Formula & Theory & Remark & Valence offset (film less substrate) [eV] & Conduction offset (film less substrate) [eV] \\
\hline
film of Sb$_{2}$Te$_{3}$(0001) (R$\bar{3}$m) on HfZrO$_{4}$(001) (P$\bar{1}$) [baddeleyite (001)] & r2SCAN+rVV10 with HSE06 band edges & - & 3.03 & -2.12 \\
film of GaAs(111)B (F$\bar{4}$3m) on TlErS$_{2}$(0001) (R$\bar{3}$m) & r2SCAN+rVV10 with HSE06 band edges & 4f levels left out & 1.43 & 0.919 \\
F-43m ZnSe(100) on I-42d CuBS2(110) & r2SCAN+rVV10 with HSE06 band edges & - & 0.814 & 0.420 \\
film of Sc$_{2}$Si$_{2}$O$_{7}$(110) (C2/m) on Ba$_{3}$W$_{2}$O$_{9}$(11$\bar{2}$3) (R$\bar{3}$c) & r2SCAN+rVV10 with HSE06 band edges & - & -0.489 & 0.974 \\
film of MgF$_{2}$(100) (P4$_{2}$/mnm) on GeO$_{2}$(10$\bar{1}$1) (P3$_{1}$21) & r2SCAN+rVV10 with HSE06 band edges & - & -1.55 & 2.65 \\
Pnma LaScO3(100) on P-4m2 HgCdTe2(100) [zincblende (110)] & r2SCAN+rVV10 with HSE06 band edges & - & -2.42 & 2.98 \\
film of CsICl$_{2}$(01$\bar{1}$2) (R$\bar{3}$m) on BaTiO$_{3}$(010) (Amm2) & r2SCAN+rVV10 with HSE06 band edges & - & 0.231 & -0.0785 \\
film of SrSe(100) (Fm$\bar{3}$m) on SrS(100) (Fm$\bar{3}$m) & r2SCAN+rVV10 with HSE06 band edges & - & 0.797 & 0.321 \\